Calculated properties

reaction TaO$_{2}$H(g) + e⁻ → Ta(O)H⁺(g) + O(g) + 2e⁻ by ωB97M-V//ωB97X-D3(BJ) (remark: not checked against measurements; a ground state's spin is unsure) → thermochemical threshold energy at 0 K 14.88 eV
cubic CeO$_{2}$, Ce-site Ti by DFT (r2SCAN) → distance from the Ti atom to its nearest neighbour, O (charge 0) 1.92 Å, displacement of the Ti atom from the lattice site (charge 0) 0.01 Å
gas-phase reaction SiCl(CH$_{3}$)$_{3}$ + CH$_{3}$OH → Si(CH$_{3}$)$_{3}$(OCH$_{3}$) + HCl by r2SCAN-D4//ωB97X-D3(BJ) → reaction enthalpy at 298 K 6.1 kJ/mol
reaction of [Ru(H$_{2}$O)$_{6}$]²⁺ with C$_{3}$H$_{3}$N$_{2}$⁻ in water to give [Ru(C$_{3}$H$_{4}$N$_{2}$)(OH)(H$_{2}$O)$_{4}$]⁺ and H$_{2}$O, ligand, in any protonation state: pyrazole by PBE0-D3(BJ)/SMD//B3LYP-D4 with 12 explicit outer waters (remark: the same calculation in ωB97M-V/SMD missed its lab check; the method's mean absolute error on like measurements is 2.2 log units; a structure keeps a stray imaginary mode) → log10 of the binding constant at 25 °C 15.9
CH$_{2}$OH* → CH$_{2}$* + OH* on W(110) by RPBE//rev-vdW-DF2 → activation barrier from the adsorbed reactant 0.21 eV
F/AlN(0001) at θ = 0.75 F per surface Al, surface F atom (bonded to Al, and to Al of the adsorbate; 0.1 Å below the adsorbate-free surface's top heavy atom; one of 2 alike) beside reacted AlMe2Cl (split into C2H6Al (on Al and F) and Cl (on Al)), surface concentration Γ = 1.00 nm⁻² by r2SCAN on r2SCAN+rVV10 geometries (remark: the slab has an unscreened polarization field; other products may be lower) → Bader charge of F (ground state) -0.89 e, Bader charge of F (with the core hole, counting its charge) -0.08 e
amorphous InGaZnO4 of low density (4.75 g/cm³), O atom (neighbours Zn at 1.97 Å (which has 3 O), Zn at 2.04 Å (4 O), In at 2.20 Å (6 O), In at 2.25 Å (6 O); 3.54 Å from the defect) at an O vacancy holding one H (charge 0; as H on metal; the missing O was bonded to 1 In, 1 Ga and 1 Zn; nearest metals In at 1.8 Å, Zn at 2.0 Å, Ga at 2.3 Å, In at 3.7 Å and Zn at 4.1 Å) by LAK on r2SCAN geometries (remark: a learned potential made the glass; this form is never the stable one in HSE06) → net s spin on the atom (in its PAW sphere) 0.002 electrons, net p spin on the atom (in its PAW sphere) 0.024 electrons
Al (space group Fm$\bar{3}$m, no. 225), under (111)[1$\bar{1}$0] shear, all other stress components relaxed by DFT-PBEsol (remark: not checked against measurements; in r2SCAN an instability sets in before the peak) → engineering shear strain at the peak stress 19.4 %
wurtzite AlN doped with 16.7% Y on the cation sites, (0001) film, equibiaxial strain +2%, one SQS realization, cell contents Al$_{40}$Y$_{8}$N$_{48}$ by DFT-PBEsol (remark: not checked against measurements) → lattice constant a 3.295 Å, lattice constant c 4.981 Å
AlHF$_{2}$* → AlHF* + F* on Mo(110) by optB88-vdW//rev-vdW-DF2 (remark: the same calculation in rev-vdW-DF2 missed its lab check) → energy of the transition state relative to the gas-phase reactant -1.79 eV
splitting of surface-bound Mo(NH$_{2}$)Cl$_{5}$ into surface-bound Mo(NH)Cl$_{5}$ and one hydrogen adatom on the (001) face of beta-Mo$_{2}$N terminated by molybdenum and nitrogen by RPBE//rev-vdW-DF2 → activation barrier from the adsorbed reactant 1.66 eV
amorphous 5:1:6 indium-gallium-zinc oxide, O atom (bonded to 2 In and 2 Zn; 2.83 Å from the defect) at an O vacancy (charge 0; the missing O was bonded to 1 In, 1 Ga and 2 Zn; nearest metals Ga at 1.7 Å, In at 1.8 Å, Zn at 1.9 Å, Zn at 2.8 Å and Zn at 2.9 Å) by DFT (r2SCAN) (remark: not checked against measurements; a learned potential made the glass; with the core hole its sign may differ) → initial-state O 1s binding-energy shift (relative to its element's mean in the defect-free film) -0.35 eV, initial-state O 1s binding-energy shift (relative to the same atom without the defect) -0.01 eV
amorphous SiO2 with 4.1 OH per nm², reaction O-H* + SiMe3(OEt) → O-SiMe3* + EtOH (first ligand exchange), 1.45 nm² cell by HSE06-D3(BJ)//r2SCAN+rVV10 (remark: not checked against measurements; one patch of a glass that a learned potential made) → adsorption energy before reaction (negative if bound) -1.09 eV, reaction energy (from the separated reactants to the separated products) -0.56 eV, reaction energy (from the separated reactants to the adsorbed products, before desorption) -1.24 eV, desorption energy of the gaseous product 0.68 eV
clean NiAl(110) surface, C atom (bonded to 3 H and N; one of 8 alike) of intact adsorbed Sn(NMe2)4, surface concentration Γ = 1.08 nm⁻² by PBEsol ΔSCF on r2SCAN+rVV10 geometries (remark: not checked against measurements; partly dissociated, with a bond stretched by over 18%) → core-level C 1s binding-energy shift (relative to C bonded to 3 H and N in gaseous Sn(NMe2)4, after adding the adsorbate-free surface's work function) -0.99 eV
gas-phase dissociative electron attachment e⁻ + SiCpMe3 → SiCpMe2⁻ + CH3 by ωB97M-V//ωB97X-D3(BJ) (remark: not checked against measurements) → thermochemical threshold energy at 0 K 2.69 eV
otherwise clean (001) surface of GaAs in the β2(2×4) structure, reaction H* + H* → H2(g) (recombinative desorption) at a threefold atom at the trench's edge and the dimer atom that it bears (Ga-H and As-H), surface supercell of 2.55 nm² by ωB97M-V//r2SCAN+rVV10 (remark: r2SCAN+rVV10 missed its lab check on barriers; a higher saddle may lie on the way) → activation barrier 1.91 eV, reverse barrier (from the adsorbed products) 1.59 eV
hydroxylated monoclinic-phase ZrO$_{2}$ ($\bar{1}$11), bridging OH site density 4.5 per nm², reaction O-H* + Zr(NEtMe)4 → O-Zr(NEtMe)3* + HNEtMe (first ligand exchange), surface supercell of 1.33 nm² by transition-state theory on HSE06-D3(BJ)//r2SCAN+rVV10 (remark: r2SCAN+rVV10 missed its lab check on barriers; crowded by its periodic images) → log10 of the rate constant of crossing the barrier in s⁻¹ (from the adsorbed state, 100 °C) 8.5, log10 of the rate constant of crossing the barrier in s⁻¹ (from the adsorbed state, 200 °C) 9.5, log10 of the rate constant of crossing the barrier in s⁻¹ (from the adsorbed state, 300 °C) 10.1, log10 of the rate constant of crossing the barrier in s⁻¹ (from the adsorbed state, 400 °C) 10.6
clean Si(001)-2x1, Ge top layer, reaction N (adatom) + Ge (top layer) → N (top layer) + Ge (adatom) (an adatom's exchange into the top layer), surface supercell of 2.36 nm² by r2SCAN+rVV10 → zero-point correction to the activation barrier 0.00 eV, zero-point correction to the reaction energy 0.02 eV
Ce-doped t-ZrO$_{2}$ (P42/nmc, 6.25% Ce on cation sites), Zr$_{30}$Ce$_{2}$O$_{64}$ SQS supercell, one configuration, matched to the polar phase's (001) plane at -3% biaxial strain, own lowest-energy orientation by DFT (r2SCAN) (remark: not checked against measurements) → theoretical band gap (counting any defect levels) 2.74 eV
otherwise H-terminated Si(110), reaction BCl3(g) → BCl2* + Cl* (dissociative adsorption) at two top atoms that surface each other across a trough (bare Si and bare Si), surface supercell of 1.25 nm² by r2SCAN+rVV10 → zero-point correction to the reaction energy (from the separated reactants to the product) 0.04 eV
gas-phase dissociation SnMe3(SiCl3) → SnMe3 + SiCl3 by ωB97M-V//ωB97X-D3(BJ) (remark: not checked against measurements) → bond dissociation energy at 0 K 3.05 eV
the gas-phase dissociative ionization e⁻ + Ir(acac) → Ir + acac⁺ (rearranged) + 2 e⁻, acac: acetylacetonato by ωB97M-V//ωB97X-D3(BJ) (remark: not checked against measurements; includes a large, rough spin-orbit shift) → thermochemical threshold energy at 0 K 11.38 eV
amorphous 1:1:4 indium-gallium-zinc oxide, Ga atom (bonded to 4 O; 3.85 Å from the defect) at interstitial H (charge -1; as a hydroxyl; nearest metals Ga at 2.5 Å, Zn at 2.7 Å, In at 2.8 Å, Ga at 3.4 Å and Zn at 3.6 Å) by LAK on r2SCAN geometries (remark: such values missed their lab check; a learned potential made the glass; metals trap two of the electrons, and in HSE06 such forms are almost never as stable as charge +1; includes a lasting rearrangement of the glass) → quadrupole coupling C_Q of ⁷¹Ga -16.5 MHz
CH$_{3}$C(CH)CH$_{2}$* on N/Ti-terminated TiN(100) by rev-vdW-DF2 (remark: this method missed its lab check) → formation energy (against CH4(g) and H2(g)) 4.40 eV